| formula | case | functional | remark | result |
|---|---|---|---|---|
| HCOOH* → HCO* + OH* on C$_{2}$H$_{5}$/Ru(10$\bar{1}$5) (C$_{2}$H$_{5}$ precoverage = 5.9 nm⁻²) | supercell area of 1.35 nm² | harmonic transition-state theory on rev-vdW-DF2 | this method missed its lab check on clean surfaces' barriers; the layer rearranges into a higher form than its reference, and a lower one may exist; the layer rearranges into a lower form than its reference; the layer has a lower arrangement that the search missed; the barrier may be too high, as the path starts above the reactants' lowest state; the search may have missed a lower arrangement of the layer | log10 of the backward rate constant in s⁻¹ (300 °C, per site at unit coverages) 0.2 |
| bare CoSi2(111), ending in a Si-Co-Si trilayer | C atom (bonded to H and 2 C; one of 4 alike) of intact adsorbed benzotriazole, coverage 0.91 per nm² | PBEsol ΔSCF on r2SCAN+rVV10 geometries | not checked against measurements | core-level C 1s binding-energy shift (relative to C bonded to H and 2 C in gaseous benzotriazole, a mean over 4 such atoms, after adding the adsorbate-free surface's work function) -0.83 eV |